SrZnPF [P4/nmm] by r2SCAN + SOC (remark: The undoped crystal's own electrons and holes change the coefficient by 10 μV/K or more up to 10¹⁸ per cm³ at 900 K, and the second set's often at heavier doping and lower temperature too. Those values hang on the gap, and on giving electrons and holes the same relaxation time. r2SCAN usually makes a gap too narrow. HSE06 gives these bands a gap of 1.69 eV) -> intrinsic charge-carrier density (n_i, 600 K) 9e+14 cm^-3, intrinsic charge-carrier density (n_i, 900 K) 7.1e+16 cm^-3
Sr₂Ca₂Bi₂O [I4/mmm, tetragonal] by HSE06 + SOC -> intrinsic charge-carrier density (n_i, 600 K) 9.3e+15 cm^-3, intrinsic charge-carrier density (n_i, 900 K) 2.2e+17 cm^-3
marcasite-type RuTe₂ [Pnnm, orthorhombic] by r2SCAN + SOC (remark: The undoped crystal's own electrons and holes change the coefficient by 10 μV/K or more up to 10¹⁸ per cm³ at 600 K and up to 10¹⁹ at 900 K, and the second set's often at heavier doping and lower temperature too. Those values hang on the gap, and on giving electrons and holes the same relaxation time. r2SCAN usually makes a gap too narrow. HSE06 gives these bands a gap of 0.97 eV) -> intrinsic charge-carrier density (n_i, 300 K) 2.5e+15 cm^-3, intrinsic charge-carrier density (n_i, 600 K) 7.6e+17 cm^-3, intrinsic charge-carrier density (n_i, 900 K) 7.7e+18 cm^-3
ordered Cd₀.₈₇₅Zn₀.₁₂₅Te [F-43m, cubic] by HSE06 + SOC -> intrinsic charge-carrier density (n_i, 900 K) 4.6e+15 cm^-3
TlCu₃Se₂ [C2/m, monoclinic] by HSE06 + SOC -> intrinsic charge-carrier density (n_i, 300 K) 1.1e+14 cm^-3, intrinsic charge-carrier density (n_i, 600 K) 1.7e+17 cm^-3, intrinsic charge-carrier density (n_i, 900 K) 2.7e+18 cm^-3
Ta₂PtSe₇ [C2/m, monoclinic] by HSE06 + SOC -> intrinsic charge-carrier density (n_i, 300 K) 2.1e+20 cm^-3, intrinsic charge-carrier density (n_i, 600 K) 2.2e+20 cm^-3, intrinsic charge-carrier density (n_i, 900 K) 2.5e+20 cm^-3
BeGeAsP [I2₁2₁2₁, orthorhombic] by r2SCAN + SOC (remark: The undoped crystal's own electrons and holes change the coefficient by 10 μV/K or more up to 10¹⁸ per cm³ at 900 K, and the second set's often at heavier doping and lower temperature too. Those values hang on the gap, and on giving electrons and holes the same relaxation time. r2SCAN usually makes a gap too narrow. HSE06 gives these bands a gap of 1.32 eV) -> intrinsic charge-carrier density (n_i, 600 K) 4.9e+15 cm^-3, intrinsic charge-carrier density (n_i, 900 K) 2.1e+17 cm^-3
YbB₆ [Pm-3m, cubic] by r2SCAN + SOC (remark: The undoped crystal's own electrons and holes change the coefficient by 10 μV/K or more up to 10²¹ per cm³ at 300 K, up to 10²¹ at 600 K and up to 10²¹ at 900 K, and the second set's often at heavier doping and lower temperature too. Those values, of which some even have their sign reversed, hang on the gap, and on giving electrons and holes the same relaxation time. r2SCAN usually makes a gap too narrow; The holes are so heavy that they may hop rather than move in bands, which the calculation assumes) -> intrinsic charge-carrier density (n_i, 300 K) 7.4e+20 cm^-3, intrinsic charge-carrier density (n_i, 600 K) 1.6e+21 cm^-3, intrinsic charge-carrier density (n_i, 900 K) 2.3e+21 cm^-3